Relaxed structures from a DFT study of these cases:
- SiH3(NSi2H6) adsorbed on a full inhibitor layer of aniline (bound by aniline → C6H6N* + ½ H2; 4.5 per nm²) on bare TiN(100)
- the reaction SiH3(NSi2H6) → SiH2(NSi2H6)* + H* at a full inhibitor layer of aniline (bound by aniline → C6H6N* + ½ H2; 4.5 per nm²) on bare TiN(100)
- the reaction [C6H6N]* + SiH3(NSi2H6) → NSi2H6* + [C6H6N]SiH3 at a full inhibitor layer of aniline (bound by aniline → C6H6N* + ½ H2; 4.5 per nm²) on bare TiN(100)
- SiH3(NSi2H6) adsorbed on a full inhibitor layer of aniline (bound by aniline → C6H6N* + ½ H2; 4.5 per nm²), less one molecule per cell, on bare TiN(100)
- the reaction SiH3(NSi2H6) → SiH3* + NSi2H6* at a full inhibitor layer of aniline (bound by aniline → C6H6N* + ½ H2; 4.5 per nm²), less one molecule per cell, on bare TiN(100)
- the reaction [C6H6N]* + SiH3(NSi2H6) → NSi2H6* + [C6H6N]SiH3* at a full inhibitor layer of aniline (bound by aniline → C6H6N* + ½ H2; 4.5 per nm²), less one molecule per cell, on bare TiN(100)

They can include metastable forms and reference structures, such as a clean host or a free molecule. Learned potentials proposed many of the starting structures, and made any amorphous part.

A slab (C48H57N89Si3Ti80), relaxed in r2SCAN+rVV10 with the first 80 atoms held:
277
Lattice="13.3585 0 0 0 13.3585 0 0 0 30" pbc="T T F"
N 0 0 6
N 6.679 0 6
Ti 4.676 0.668 6
Ti 11.355 0.668 6
N 2.672 1.336 6
N 9.351 1.336 6
Ti 0.668 2.004 6
Ti 7.347 2.004 6
N 5.343 2.672 6
N 12.023 2.672 6
Ti 3.34 3.34 6
Ti 10.019 3.34 6
N 1.336 4.008 6
N 8.015 4.008 6
Ti 6.011 4.676 6
Ti 12.691 4.676 6
N 4.008 5.343 6
N 10.687 5.343 6
Ti 2.004 6.011 6
Ti 8.683 6.011 6
N 0 6.679 6
N 6.679 6.679 6
Ti 4.676 7.347 6
Ti 11.355 7.347 6
N 2.672 8.015 6
N 9.351 8.015 6
Ti 0.668 8.683 6
Ti 7.347 8.683 6
N 5.343 9.351 6
N 12.023 9.351 6
Ti 3.34 10.019 6
Ti 10.019 10.019 6
N 1.336 10.687 6
N 8.015 10.687 6
Ti 6.011 11.355 6
Ti 12.691 11.355 6
N 4.008 12.023 6
N 10.687 12.023 6
Ti 2.004 12.691 6
Ti 8.683 12.691 6
Ti 0 0 8.112
Ti 6.679 0 8.112
N 4.676 0.668 8.112
N 11.355 0.668 8.112
Ti 2.672 1.336 8.112
Ti 9.351 1.336 8.112
N 0.668 2.004 8.112
N 7.347 2.004 8.112
Ti 5.343 2.672 8.112
Ti 12.023 2.672 8.112
N 3.34 3.34 8.112
N 10.019 3.34 8.112
Ti 1.336 4.008 8.112
Ti 8.015 4.008 8.112
N 6.011 4.676 8.112
N 12.691 4.676 8.112
Ti 4.008 5.343 8.112
Ti 10.687 5.343 8.112
N 2.004 6.011 8.112
N 8.683 6.011 8.112
Ti 0 6.679 8.112
Ti 6.679 6.679 8.112
N 4.676 7.347 8.112
N 11.355 7.347 8.112
Ti 2.672 8.015 8.112
Ti 9.351 8.015 8.112
N 0.668 8.683 8.112
N 7.347 8.683 8.112
Ti 5.343 9.351 8.112
Ti 12.023 9.351 8.112
N 3.34 10.019 8.112
N 10.019 10.019 8.112
Ti 1.336 10.687 8.112
Ti 8.015 10.687 8.112
N 6.011 11.355 8.112
N 12.691 11.355 8.112
Ti 4.008 12.023 8.112
Ti 10.687 12.023 8.112
N 2.004 12.691 8.112
N 8.683 12.691 8.112
Ti 11.369 0.653 10.199
N 9.35 1.33 10.227
Ti 0.686 1.986 10.24
Ti 7.332 2.007 10.233
N 12.015 2.678 10.234
Ti 9.984 3.357 10.205
Ti 6.039 4.672 10.23
Ti 12.714 4.703 10.23
N 4.009 5.341 10.231
N 10.678 5.348 10.237
Ti 1.974 6.003 10.232
Ti 8.634 6.005 10.222
Ti 4.713 7.313 10.222
Ti 11.382 7.335 10.213
N 2.684 8.013 10.239
N 9.36 8.006 10.223
Ti 0.673 8.684 10.227
Ti 7.358 8.69 10.214
N 5.34 9.349 10.235
N 12.022 9.36 10.233
Ti 3.314 10.047 10.211
Ti 9.996 10.032 10.203
N 8.021 10.679 10.247
Ti 6.05 11.36 10.226
Ti 12.741 11.366 10.223
N 4.011 12.025 10.239
N 10.691 12.021 10.235
Ti 1.975 12.695 10.236
Ti 8.65 12.674 10.222
N 6.671 0.002 10.268
N 13.351 0.006 10.253
Ti 4.658 0.662 10.282
N 2.671 1.341 10.292
N 5.338 2.667 10.288
Ti 3.341 3.349 10.264
N 1.334 4.001 10.259
N 8.018 4.005 10.252
N 0.001 6.693 10.255
N 6.681 6.683 10.256
N 1.339 10.682 10.253
Ti 9.348 1.358 12.212
Ti 11.998 2.654 12.209
Ti 10.702 5.349 12.23
Ti 2.68 8.036 12.219
Ti 9.35 8.016 12.206
Ti 5.373 9.336 12.218
Ti 12.029 9.36 12.212
Ti 10.658 12.03 12.223
N 11.306 0.674 12.284
N 10.038 3.335 12.321
N 3.317 3.382 12.341
N 6.037 4.665 12.328
Ti 4.022 5.396 12.279
N 2.005 6.033 12.321
N 8.692 6.039 12.335
N 11.326 7.358 12.306
N 7.369 8.694 12.3
N 3.364 9.992 12.344
N 10.059 9.999 12.29
N 6.028 11.317 12.328
N 12.678 11.349 12.329
Ti 4.001 11.937 12.281
N 1.973 12.673 12.259
N 4.693 0.636 12.378
N 0.615 2.008 12.374
N 7.373 1.999 12.361
Ti 5.497 2.699 12.392
Ti 1.206 4.066 12.364
N 12.658 4.698 12.368
N 4.679 7.351 12.358
N 0.68 8.711 12.351
N 8.7 12.684 12.364
Ti 6.746 13.242 12.383
Ti 2.555 1.344 12.486
Ti 8.09 4.028 12.537
Ti 13.333 6.72 12.509
Ti 8.082 10.639 12.537
Ti 13.283 13.326 12.503
Ti 6.665 6.698 12.55
Ti 1.366 10.674 12.611
H 2.9 0.579 14.032
H 4.051 4.93 14.078
H 4.139 12.324 14.094
H 2.484 2.17 14.168
Si 4.518 0.54 14.302
N 4.888 2.381 14.347
Si 3.379 3.475 14.256
H 9.75 8.262 14.325
H 9.262 1.578 14.398
H 1.463 12.027 14.416
N 13.027 0.099 14.464
N 8.25 4.08 14.499
N 1.628 4.211 14.536
N 6.744 6.845 14.506
N 13.261 7.011 14.485
N 8.37 10.635 14.475
N 1.564 11.011 14.51
H 12.057 4.63 14.606
H 1.68 5.231 14.569
H 12.23 10.894 14.605
N 6.282 13.305 14.609
H 13.172 1.074 14.712
H 4.058 7.071 14.735
H 0.255 7.933 14.719
H 5.449 10.718 14.69
H 7.793 4.929 14.834
H 7.72 7.016 14.751
H 6.809 0.764 14.927
H 8.006 11.504 14.859
C 9.43 8.591 15.312
C 9.184 2.017 15.39
C 8.693 3.326 15.548
C 12.062 5.176 15.542
C 8.798 9.834 15.501
C 12.133 11.445 15.531
H 1.252 1.671 15.562
C 12.674 6.441 15.593
C 12.488 12.804 15.558
H 4.063 0.439 15.729
H 3.625 3.738 15.736
C 5.995 6.927 15.665
C 4.596 7.013 15.671
C 5.643 11.14 15.666
H 1.736 8.65 15.769
C 1.834 10.791 15.842
C 6.166 12.432 15.764
C 1.379 3.797 15.89
Si 5.426 2.892 15.966
H 5.776 4.326 16.032
H 6.692 2.154 16.123
H 10.227 6.817 16.192
H 9.788 0.182 16.305
C 1.276 2.467 16.29
H 2.092 12.886 16.254
C 9.782 7.784 16.383
C 1.848 9.516 16.413
C 9.461 1.201 16.473
H 11.185 3.566 16.635
H 1.579 5.791 16.592
H 11.529 9.73 16.65
C 11.594 4.566 16.696
H 4.968 9.395 16.697
C 11.774 10.783 16.694
C 2.053 11.895 16.692
C 12.334 0.126 16.779
H 12.508 1.193 16.807
H 2.835 7.092 16.845
C 12.728 7.087 16.843
C 8.609 10.242 16.835
C 5.377 10.391 16.803
C 8.575 3.799 16.871
C 1.492 4.76 16.892
C 6.643 6.903 16.911
H 7.72 6.88 16.929
C 3.907 7.018 16.87
H 13.161 8.079 16.904
H 8.204 4.804 17.029
H 8.174 11.214 17.018
C 6.437 12.933 17.041
H 4.603 2.433 17.113
H 6.842 0.57 17.151
C 1.312 2.129 17.642
C 9.547 8.198 17.689
C 9.301 1.679 17.77
C 1.979 9.361 17.787
H 1.248 1.084 17.916
C 11.683 5.204 17.927
C 8.962 9.439 17.901
C 11.727 11.451 17.912
C 11.987 12.816 17.938
C 8.859 2.987 17.953
C 12.252 6.473 17.986
C 5.944 6.918 18.103
C 4.556 6.962 18.096
C 5.62 10.911 18.066
C 2.22 11.729 18.051
C 1.506 4.431 18.231
H 1.934 8.37 18.222
C 6.164 12.182 18.178
H 9.809 7.552 18.517
H 9.508 1.035 18.615
C 1.427 3.099 18.622
C 2.159 10.458 18.617
H 2.404 12.595 18.676
H 11.328 4.71 18.823
H 11.467 10.916 18.817
H 11.918 0.013 18.868
H 12.325 6.996 18.934
H 8.776 9.794 18.909
H 5.394 10.321 18.946
H 8.727 3.379 18.956
H 1.591 5.219 18.97
H 6.492 6.898 19.039
H 3.992 6.969 19.021
H 6.376 12.61 19.151
H 1.461 2.824 19.669
H 2.263 10.324 19.686

A slab (C48H57N89Si3Ti80), relaxed in r2SCAN+rVV10 with the first 80 atoms held:
277
Lattice="13.3585 0 0 0 13.3585 0 0 0 30" pbc="T T F"
N 0 0 6
N 6.679 0 6
Ti 4.676 0.668 6
Ti 11.355 0.668 6
N 2.672 1.336 6
N 9.351 1.336 6
Ti 0.668 2.004 6
Ti 7.347 2.004 6
N 5.343 2.672 6
N 12.023 2.672 6
Ti 3.34 3.34 6
Ti 10.019 3.34 6
N 1.336 4.008 6
N 8.015 4.008 6
Ti 6.011 4.676 6
Ti 12.691 4.676 6
N 4.008 5.343 6
N 10.687 5.343 6
Ti 2.004 6.011 6
Ti 8.683 6.011 6
N 0 6.679 6
N 6.679 6.679 6
Ti 4.676 7.347 6
Ti 11.355 7.347 6
N 2.672 8.015 6
N 9.351 8.015 6
Ti 0.668 8.683 6
Ti 7.347 8.683 6
N 5.343 9.351 6
N 12.023 9.351 6
Ti 3.34 10.019 6
Ti 10.019 10.019 6
N 1.336 10.687 6
N 8.015 10.687 6
Ti 6.011 11.355 6
Ti 12.691 11.355 6
N 4.008 12.023 6
N 10.687 12.023 6
Ti 2.004 12.691 6
Ti 8.683 12.691 6
Ti 0 0 8.112
Ti 6.679 0 8.112
N 4.676 0.668 8.112
N 11.355 0.668 8.112
Ti 2.672 1.336 8.112
Ti 9.351 1.336 8.112
N 0.668 2.004 8.112
N 7.347 2.004 8.112
Ti 5.343 2.672 8.112
Ti 12.023 2.672 8.112
N 3.34 3.34 8.112
N 10.019 3.34 8.112
Ti 1.336 4.008 8.112
Ti 8.015 4.008 8.112
N 6.011 4.676 8.112
N 12.691 4.676 8.112
Ti 4.008 5.343 8.112
Ti 10.687 5.343 8.112
N 2.004 6.011 8.112
N 8.683 6.011 8.112
Ti 0 6.679 8.112
Ti 6.679 6.679 8.112
N 4.676 7.347 8.112
N 11.355 7.347 8.112
Ti 2.672 8.015 8.112
Ti 9.351 8.015 8.112
N 0.668 8.683 8.112
N 7.347 8.683 8.112
Ti 5.343 9.351 8.112
Ti 12.023 9.351 8.112
N 3.34 10.019 8.112
N 10.019 10.019 8.112
Ti 1.336 10.687 8.112
Ti 8.015 10.687 8.112
N 6.011 11.355 8.112
N 12.691 11.355 8.112
Ti 4.008 12.023 8.112
Ti 10.687 12.023 8.112
N 2.004 12.691 8.112
N 8.683 12.691 8.112
N 13.355 0 10.214
Ti 4.706 0.649 10.206
Ti 11.375 0.687 10.227
N 2.671 1.333 10.23
N 9.357 1.331 10.243
Ti 0.646 2.039 10.219
Ti 7.354 2.006 10.22
N 5.342 2.676 10.237
Ti 3.318 3.35 10.213
Ti 10.024 3.358 10.239
Ti 6.052 4.678 10.219
N 4.009 5.343 10.236
N 10.687 5.354 10.25
Ti 1.964 6.005 10.222
Ti 8.643 6.008 10.231
Ti 4.71 7.329 10.219
Ti 11.383 7.361 10.237
N 2.67 8.012 10.246
N 9.353 8.007 10.205
Ti 7.355 8.705 10.228
N 5.338 9.36 10.239
Ti 3.317 10.029 10.241
Ti 10.015 10.017 10.228
Ti 12.702 11.312 10.249
Ti 6.048 11.373 10.224
N 4.008 12.021 10.242
N 10.688 12.027 10.247
Ti 1.978 12.686 10.235
Ti 8.649 12.665 10.223
N 6.684 0.007 10.254
N 12.016 2.681 10.261
N 1.34 4.009 10.258
N 8.025 4.004 10.256
Ti 12.715 4.668 10.252
N 6.679 6.689 10.25
N 13.357 6.675 10.275
Ti 0.641 8.682 10.26
N 12.015 9.346 10.281
N 1.332 10.678 10.269
N 8.019 10.685 10.254
Ti 13.357 0.026 12.238
Ti 2.677 1.334 12.213
Ti 9.36 1.334 12.224
Ti 5.346 2.66 12.218
Ti 4.011 5.333 12.226
Ti 2.687 8.034 12.224
Ti 9.284 8.045 12.219
Ti 5.351 9.363 12.225
Ti 4 12.024 12.233
Ti 10.703 11.998 12.244
N 4.65 0.667 12.313
N 11.334 0.652 12.323
N 0.689 1.997 12.308
N 7.349 2.006 12.302
N 3.374 3.323 12.316
N 10.026 3.345 12.342
N 6.003 4.655 12.332
Ti 10.679 5.366 12.265
N 2.035 6.011 12.319
N 8.668 6.024 12.301
N 4.669 7.362 12.313
N 11.342 7.351 12.274
N 7.333 8.722 12.334
N 10.012 10.017 12.299
N 12.693 11.334 12.334
N 6.002 11.372 12.335
N 8.698 12.696 12.314
N 12.693 4.682 12.367
N 0.67 8.673 12.394
N 3.347 10.021 12.399
Ti 1.324 10.7 12.357
N 2.013 12.707 12.35
Ti 6.661 0.015 12.498
Ti 11.995 2.659 12.528
Ti 1.392 3.965 12.5
Ti 8.007 4.008 12.522
Ti 0.044 6.621 12.549
Ti 6.634 6.68 12.505
Ti 11.98 9.287 12.56
Ti 8.026 10.689 12.611
H 9.184 7.796 14.127
H 13.229 0.14 14.217
H 10.783 6.06 14.288
H 3.855 6.478 14.268
H 2.978 1.619 14.357
N 6.653 0.342 14.464
N 12.145 2.481 14.466
N 1.561 3.936 14.49
N 8.231 3.972 14.491
N 6.556 6.689 14.471
N 8.118 10.915 14.534
H 11.655 11.732 14.476
H 8.129 11.94 14.509
H 1.811 12.232 14.499
H 13.107 2.777 14.647
N 0.137 6.703 14.559
N 11.535 8.851 14.572
H 5.417 11.334 14.65
H 7.035 1.259 14.687
H 5.578 3.621 14.692
H 9.217 4.061 14.723
H 0.578 7.617 14.662
H 1.187 4.821 14.828
H 7.498 6.606 14.847
Si 10.538 7.484 14.75
N 1.205 11.477 14.829
H 9.571 1.81 14.907
Si 12.952 12.234 15.013
H 11.984 4.569 15.229
H 2.45 9.131 15.217
C 2.65 1.925 15.347
C 4.264 6.416 15.269
C 2.007 3.167 15.533
C 5.644 6.592 15.489
C 11.61 1.953 15.612
C 6.115 3.611 15.639
C 7.501 3.843 15.65
H 7.728 8.492 15.65
C 5.495 11.876 15.586
C 6.116 13.135 15.6
C 10.248 1.641 15.742
C 13.104 6.305 15.829
C 8.226 10.56 15.864
Si 11.629 9.729 16.047
C 12.296 5.179 16.064
H 2.348 6.05 16.101
C 2.325 9.708 16.13
H 12.943 10.429 16.07
C 1.743 10.961 16.075
H 3.507 0.169 16.22
H 10.135 7.251 16.159
H 10.675 10.827 16.229
C 3.397 6.178 16.319
C 8.048 9.259 16.341
C 2.998 1.107 16.41
H 8.713 12.559 16.423
H 12.685 12.686 16.377
H 0.13 1.942 16.648
C 12.43 1.754 16.742
H 4.788 10.238 16.745
C 6.255 0.418 16.843
H 4.345 3.307 16.776
C 5.411 3.452 16.816
C 6.068 6.609 16.83
H 0.784 7.912 16.808
C 5.157 11.252 16.776
C 8.55 11.559 16.795
H 6.703 1.399 16.869
C 1.8 3.559 16.877
C 8.13 3.939 16.906
H 9.193 4.15 16.937
C 9.734 1.254 16.972
H 7.126 6.704 17.023
C 0.165 7.038 16.956
H 8.671 1.093 17.073
H 1.298 4.495 17.078
H 11.605 8.869 17.249
H 1.212 12.704 17.219
C 1.628 11.708 17.252
C 11.907 4.841 17.353
H 3.226 8.232 17.381
C 2.751 9.198 17.352
H 11.28 3.973 17.503
C 3.845 6.149 17.633
C 2.744 1.502 17.719
C 8.259 8.978 17.687
C 2.159 2.745 17.937
C 5.192 6.398 17.876
C 11.912 1.354 17.957
C 6.058 3.495 18.048
H 8.165 7.961 18.045
C 5.32 11.89 17.999
C 5.848 13.176 18.018
C 10.548 1.118 18.091
C 7.423 3.748 18.083
C 8.712 11.283 18.135
C 13.159 6.675 18.241
H 3.152 5.956 18.443
H 3.032 0.861 18.542
C 12.334 5.577 18.453
C 2.578 9.911 18.525
C 2.026 11.184 18.469
C 8.589 9.976 18.593
H 12.58 1.237 18.805
H 8.961 12.086 18.818
H 1.964 3.089 18.948
H 5.575 6.387 18.891
H 5.058 11.382 18.918
H 5.979 0.349 18.955
H 10.122 0.84 19.046
H 5.492 3.357 18.961
H 7.949 3.806 19.03
H 0.147 7.277 19.074
H 1.911 11.779 19.368
H 12.028 5.296 19.454
H 2.902 9.487 19.468
H 8.743 9.736 19.638

A slab (C42H48N88Si2Ti80), relaxed in r2SCAN+rVV10 with the first 80 atoms held:
260
Lattice="13.3585 0 0 0 13.3585 0 0 0 30" pbc="T T F"
N 0 0 6
N 6.679 0 6
Ti 4.676 0.668 6
Ti 11.355 0.668 6
N 2.672 1.336 6
N 9.351 1.336 6
Ti 0.668 2.004 6
Ti 7.347 2.004 6
N 5.343 2.672 6
N 12.023 2.672 6
Ti 3.34 3.34 6
Ti 10.019 3.34 6
N 1.336 4.008 6
N 8.015 4.008 6
Ti 6.011 4.676 6
Ti 12.691 4.676 6
N 4.008 5.343 6
N 10.687 5.343 6
Ti 2.004 6.011 6
Ti 8.683 6.011 6
N 0 6.679 6
N 6.679 6.679 6
Ti 4.676 7.347 6
Ti 11.355 7.347 6
N 2.672 8.015 6
N 9.351 8.015 6
Ti 0.668 8.683 6
Ti 7.347 8.683 6
N 5.343 9.351 6
N 12.023 9.351 6
Ti 3.34 10.019 6
Ti 10.019 10.019 6
N 1.336 10.687 6
N 8.015 10.687 6
Ti 6.011 11.355 6
Ti 12.691 11.355 6
N 4.008 12.023 6
N 10.687 12.023 6
Ti 2.004 12.691 6
Ti 8.683 12.691 6
Ti 0 0 8.112
Ti 6.679 0 8.112
N 4.676 0.668 8.112
N 11.355 0.668 8.112
Ti 2.672 1.336 8.112
Ti 9.351 1.336 8.112
N 0.668 2.004 8.112
N 7.347 2.004 8.112
Ti 5.343 2.672 8.112
Ti 12.023 2.672 8.112
N 3.34 3.34 8.112
N 10.019 3.34 8.112
Ti 1.336 4.008 8.112
Ti 8.015 4.008 8.112
N 6.011 4.676 8.112
N 12.691 4.676 8.112
Ti 4.008 5.343 8.112
Ti 10.687 5.343 8.112
N 2.004 6.011 8.112
N 8.683 6.011 8.112
Ti 0 6.679 8.112
Ti 6.679 6.679 8.112
N 4.676 7.347 8.112
N 11.355 7.347 8.112
Ti 2.672 8.015 8.112
Ti 9.351 8.015 8.112
N 0.668 8.683 8.112
N 7.347 8.683 8.112
Ti 5.343 9.351 8.112
Ti 12.023 9.351 8.112
N 3.34 10.019 8.112
N 10.019 10.019 8.112
Ti 1.336 10.687 8.112
Ti 8.015 10.687 8.112
N 6.011 11.355 8.112
N 12.691 11.355 8.112
Ti 4.008 12.023 8.112
Ti 10.687 12.023 8.112
N 2.004 12.691 8.112
N 8.683 12.691 8.112
N 13.357 0.005 10.236
Ti 4.702 0.641 10.215
Ti 11.358 0.694 10.22
N 2.673 1.338 10.241
N 9.35 1.328 10.243
Ti 7.354 1.999 10.239
Ti 0.649 2.052 10.221
N 5.343 2.672 10.246
Ti 3.323 3.343 10.223
Ti 10.014 3.345 10.237
Ti 6.055 4.676 10.225
Ti 12.717 4.672 10.244
N 4.01 5.338 10.244
Ti 1.963 5.995 10.22
Ti 8.637 6.012 10.235
Ti 4.72 7.32 10.224
Ti 11.38 7.367 10.236
N 2.677 8.009 10.24
N 9.355 8.008 10.229
Ti 0.643 8.663 10.223
Ti 7.357 8.697 10.234
N 5.343 9.355 10.235
Ti 3.338 10.035 10.228
Ti 10.006 10.023 10.22
N 1.332 10.681 10.239
N 8.016 10.686 10.25
Ti 12.681 11.319 10.226
Ti 6.037 11.374 10.228
N 4.01 12.022 10.235
N 10.683 12.031 10.242
Ti 2.004 12.7 10.228
Ti 8.655 12.671 10.232
N 6.684 0.004 10.261
N 12.016 2.683 10.258
N 1.34 4.009 10.258
N 8.023 4.001 10.264
N 10.685 5.353 10.255
N 6.683 6.685 10.257
N 13.354 6.674 10.268
N 12.015 9.349 10.256
Ti 0.008 0.005 12.218
Ti 2.682 1.336 12.238
Ti 9.355 1.319 12.245
Ti 5.351 2.652 12.239
Ti 4.01 5.332 12.232
Ti 10.685 5.36 12.233
Ti 2.683 8.025 12.211
Ti 5.35 9.348 12.217
Ti 1.335 10.697 12.233
N 4.646 0.669 12.31
N 11.354 0.654 12.317
N 0.674 2.003 12.309
N 7.338 1.982 12.341
N 3.367 3.323 12.329
N 10.023 3.347 12.321
N 6.005 4.654 12.324
N 2.032 6.013 12.313
N 8.689 6.027 12.349
N 11.344 7.345 12.322
N 4.675 7.351 12.335
Ti 9.316 8.042 12.257
N 0.684 8.69 12.336
N 7.339 8.711 12.331
N 10.012 10.033 12.258
N 6.017 11.348 12.296
N 12.698 11.352 12.335
Ti 3.963 12.033 12.271
Ti 10.718 12.017 12.256
N 8.695 12.695 12.343
N 12.679 4.694 12.367
Ti 12.018 9.333 12.446
N 3.337 10.009 12.371
N 1.99 12.695 12.381
Ti 11.998 2.653 12.514
Ti 1.367 3.993 12.503
Ti 8.018 3.999 12.528
Ti 0.015 6.668 12.543
Ti 6.653 6.679 12.545
Ti 6.637 13.351 12.534
Ti 8.021 10.7 12.574
H 4.754 11.312 14.018
H 9.251 8.351 14.226
H 1.801 1.398 14.342
N 6.355 0.048 14.506
H 9.439 1.637 14.479
N 12.019 2.453 14.473
H 5.559 3.574 14.496
N 8.215 3.873 14.498
N 1.506 4.054 14.478
N 6.66 6.607 14.502
N 0.177 6.925 14.526
H 3.995 6.86 14.46
N 11.718 9.38 14.479
N 8.184 10.82 14.515
H 11.067 11.971 14.463
H 0.535 7.874 14.608
H 8.881 11.545 14.681
H 12.914 2.79 14.825
H 9.186 3.951 14.793
H 1.373 5.009 14.804
H 7.616 6.442 14.811
H 6.021 9.301 14.949
C 4.54 11.836 14.944
H 6.857 0.797 14.978
H 10.823 6.853 14.979
H 12.168 4.721 15.086
Si 10.534 8.294 15.059
H 13.328 11.43 15.056
Si 11.928 10.918 15.168
C 10.053 1.273 15.305
C 1.949 1.825 15.33
C 11.376 1.731 15.446
C 6.04 3.331 15.442
C 4.411 6.63 15.434
H 3.012 10.427 15.449
C 5.479 12.804 15.369
C 1.754 3.207 15.525
C 7.43 3.519 15.569
C 5.805 6.494 15.571
C 7.7 10.393 15.734
C 13.134 6.509 15.776
C 6.541 9.62 15.848
C 3.667 11.208 15.827
C 12.411 5.317 15.957
H 8.416 0.199 16.177
H 2.299 13.268 16.191
C 9.436 0.541 16.308
C 2.167 0.964 16.39
H 4.189 2.888 16.401
H 2.504 6.664 16.394
H 10.063 8.627 16.423
C 5.255 3.004 16.532
C 3.571 6.533 16.533
H 11.523 10.974 16.594
C 12.032 1.434 16.66
H 13.044 1.791 16.804
H 0.582 8.226 16.8
H 9.291 11.305 16.847
C 5.497 13.077 16.753
C 7.987 3.347 16.852
C 1.768 3.667 16.86
C 6.304 6.254 16.865
C 0.04 7.291 16.917
C 8.366 10.749 16.921
H 9.056 3.481 16.977
H 7.376 6.168 17.002
H 6.225 0.423 17.136
H 1.588 4.716 17.053
C 6.036 9.28 17.09
C 11.991 4.922 17.215
H 5.109 8.725 17.15
C 3.692 11.514 17.176
H 11.444 3.993 17.322
C 10.099 0.261 17.496
C 4.636 12.44 17.625
C 11.402 0.722 17.664
C 2.195 1.441 17.695
C 5.822 2.853 17.793
C 4.08 6.276 17.8
C 1.984 2.8 17.916
C 7.195 3.022 17.941
H 3.029 11.015 17.872
C 5.458 6.131 17.95
C 12.976 6.886 18.176
C 7.875 10.381 18.161
C 12.273 5.697 18.339
C 6.694 9.653 18.257
H 9.6 13.065 18.28
H 2.366 0.762 18.521
H 11.937 0.524 18.586
H 5.196 2.606 18.642
H 3.415 6.188 18.652
H 4.71 12.66 18.684
H 7.659 2.904 18.914
H 1.983 3.194 18.927
H 5.88 5.932 18.928
H 13.194 7.511 19.035
H 8.419 10.664 19.056
H 6.29 9.375 19.223
H 11.942 5.383 19.32
